Simulation summary

compound  symmetry  system  method  remark  result
hexagonal lanthanum oxide  P-3m1  Cr_La  DFT (r2SCAN)  -  no. of unpaired e⁻ (charge -3) 4; Cr local moment for q = +2 (PAW sphere) 0.91 μB; Cr local moment for q = +1 (PAW sphere) 1.77 μB; Cr local moment for q = 0 (PAW sphere) 2.54 μB; Cr local moment for q = -1 (PAW sphere) 3.21 μB; Cr local moment for q = -2 (PAW sphere) 3.65 μB
zinc-blende AlAs  F-43m  Li on Al's site  DFT (r2SCAN)  -  no. of unpaired e⁻ (charge -1) 1; no. of unpaired e⁻ (charge -2) 0.0
argutite (germanium dioxide)  -  Znᵢ  DFT (r2SCAN)  a lower state may be missing  no. of unpaired e⁻ (charge +2) 0.0; no. of unpaired e⁻ (charge +1) 1
cubic yttrium oxide  Ia-3  Cuᵢ  DFT (r2SCAN)  the spin is unsure; a lower state may be missing; the guest may have taken a host atom's site  no. of unpaired e⁻ (charge -1) 0.0